PBE+D3(BJ) predicts that a neutral Se interstitial (Se<sub>i</sub>) in WSeS (tungsten sulfoselenide) (space group C2/m, monoclinic) (24-atom supercell, referenced to the pure elements) has an E<sub>form</sub> of 3.0 eV.
GGA-PBEsol gives Al<sub>12</sub>W (space group Im-3, cubic) a mean atomic volume of 16 A^3/atom.
PET-OMat-S+D3(BJ) (machine-learned potential) gives Nb-site Hf (HfNb) in ordered Ta<sub>0.5</sub>Nb<sub>0.5</sub>As<sub>0.5</sub>P<sub>0.5</sub> (space group Pc, monoclinic) (1 out of 8) a substitutional energy of -0.4 eV.
GGA-PBEsol gives Ga<sub>2</sub>InAsSb<sub>2</sub> (space group P3m1, trigonal) a lattice constant a of 4.317 angstrom and a lattice parameter c of 10.63 angstrom.